r2SCAN predicts that Ag2 Sr1 Zn2 (P4/nmm) has a plasma energy ħω_p of 5.56 eV, a Fermi velocity vF (rms) of 7.57 ×10⁵ m/s, a product of resistivity and mean free path of 12.9 ×10⁻¹⁶ Ω m², a plasma frequency along the direction where it is lowest of 4.62 eV, a highest plasma frequency ωp in any direction of 5.98 eV and a product of resistivity and electron mean free path along the most favourable axis of 10.9 ×10⁻¹⁶ Ω m². r2SCAN gives SrMg2InSi (I4mm) a plasma energy ħω_p of 4.14 eV, a Fermi velocity vF (rms) of 8.44 ×10⁵ m/s, a product of resistivity and mean free path of 24.8 ×10⁻¹⁶ Ω m², a plasma frequency along the direction where it is lowest of 2.54 eV, a highest plasma frequency ωp in any direction of 4.74 eV and a product of resistivity and electron mean free path along the most favourable axis of 19.2 ×10⁻¹⁶ Ω m².